## rhombohedral MgLu2HfO6 (R3)
DFT-r2SCAN results
enthalpy of formation: -3.7 eV per atom

## trigonal V4S5Se2Te (P3m1)
r2SCAN+D3(BJ) results
density: 4.723 g/cm³
mean nearest-neighbour distance: 2.417 angstrom
a: 3.260 angstrom
unit-cell parameter c: 24.82 angstrom
average V-site bond length (6 nearest neighbors): 2.432 angstrom

## monoclinic C14H4Se12 (P21)
PET-OMat-S+D3(BJ) (machine-learned potential) results
B_0: 14 GPa

## trigonal PbMnMgF6 (P312)
DFT-HSE06 results
calculated bandgap: 4.8 eV

## tetragonal Li4TiS4 (I-42m)
DFT-PBEsol results
hole effective mass m_h* harmonically averaged over directions: 1.656 m_0
Hill-averaged shear modulus G_H: 13.58 GPa
Hill-averaged Young's modulus: 34.94 GPa
C11: 60.80 GPa
C12: 15.35 GPa

## cubic CrIr3 (Pm-3m), sheared by +2.25% between the [110] and [001] axes
DFT-HSE06 results
density of electronic states g(E) within roughly 0.2 eV on either side of the Fermi level: 0.518 states/eV per atom
degree of spin polarisation around E_F: 40.75 %
maximum spin magnetic moment on a single atom: 2.909 μB

## monoclinic Ba6Au3Sb2As (C2/c)
PET-OMat-S (machine-learned potential) results
enthalpy of formation: -0.9 eV per atom

## tetragonal YRh2Al2 (I4/mmm), in the YCo2Al2 lattice
DFT-PBEsol results
B_0: 211 GPa

## triclinic HgGaCl4 (P-1), under 1 GPa
PET-MAD-S 1.6+D3(BJ) (machine-learned potential) results
average volume per atom: 25 Å3/atom

## orthorhombic MoCu3 (Pmmn)
DFT-r2SCAN results
enthalpy of formation: 0.4 eV per atom

## cubic Zr4Pd7Ge6 (Im-3m)
MACE-MPA-0 (machine-learned potential) results
aggregate compressional wave velocity V_P: 5.048 km s⁻¹
transverse sound velocity v_t of the polycrystalline aggregate: 2.533 km s⁻¹
elastic-constant Debye temperature T_D: 329.6 K

## Ag2Zn3In3 (R32)
DFT-HSE06 results
remark: doubtful
density of electronic states g(E) within roughly 0.2 eV on either side of the Fermi level: 0.136 states/eV per atom

## monoclinic Nb2IrAl5 (C2/m)
HSE03 results
density of electronic states g(E) within roughly 0.2 eV on either side of the Fermi level: 0.469 states/eV per atom

## tetragonal Ca3ScPt4 (P4/mmm)
DFT-r2SCAN results
B_0: 88 GPa

## tetragonal W3MoO12 (I4mm)
EV93 results
optical absorption threshold at 10 per micron: 1.960 eV
reflectance at 589 nm: 25.32 %
index of refraction n for 589 nm light: 2.887
index of refraction n for 193 nm light: 1.524
absorption index k at 193 nm: 0.948

## orthorhombic CsLiFeS2 (Cmme), parallel magnetic moments
DFT-r2SCAN results
maximum spin magnetic moment on a single atom: 3.362 μB

## Ti2CrN (R3m)
MACE-MPA-0 (machine-learned potential) results
lowest Γ-point phonon frequency excluding acoustic modes (imaginary reported as negative): 38.09 cm^-1

## tetragonal CoPt7Si2 (I4/mmm)
DFT-r2SCAN results
a: 3.932 angstrom
unit-cell parameter c: 19.56 angstrom
density: 16.25 g/cm³
mean nearest-neighbour distance: 2.507 angstrom

## monoclinic Ba2Cu2Cd2O5 (C2/m)
DFT-HSE06 results
enthalpy of formation: -1.4 eV per atom

## modified spinel zinc silicate, (100) biaxial strain, ε_∥ = -3.6%, ε_⊥ = 0
DFT-HSE06 results
calculated E_g^dir: 4.801 eV
experiment: unstrained Zn2SiO4 (willemite, R-3): band gap = 5.4 eV

## hexagonal Mo4GaSiC2 (P-6m2)
PET-MAD-S 1.6 (machine-learned potential) results
remark: without LO-TO splitting
maximum zone-center phonon frequency (no LO-TO splitting): 573 cm^-1

## FePd6Ni2 (Fmmm)
BEEF-vdW results
net magnetization: 0.7 μB/atom

## Mn2Pd4InPb (R-3m)
DFT-PBEsol results
transverse sound velocity v_t of the polycrystalline aggregate: 1.573 km s⁻¹
elastic-constant Debye temperature T_D: 210.0 K

## Nb3Ru6Ti2Al (Immm)
DFT-PBEsol results
average volume per atom: 15 Å3/atom